Computed values

Within r2SCAN meta-GGA, Zr4Zn2In5 (P2/m) is found to have a single-crystal elastic constant C11 of 175 GPa, a single-crystal elastic constant C12 of 56.0 GPa, a single-crystal elastic constant C13 of 61.5 GPa, a single-crystal elastic constant C22 of 156 GPa, a single-crystal elastic constant C23 of 74.1 GPa and a single-crystal elastic constant C33 of 168 GPa.

Within r2SCAN+U, rhombohedral B₂O₆RbU (R3̄) is found to have a single-crystal elastic constant C11 of 133 GPa, a single-crystal elastic constant C12 of 28.1 GPa, a single-crystal elastic constant C13 of 31.6 GPa, a single-crystal elastic constant C33 of 32.3 GPa, a single-crystal elastic constant C44 of 12.3 GPa and a single-crystal elastic constant C14 of 4.0 GPa.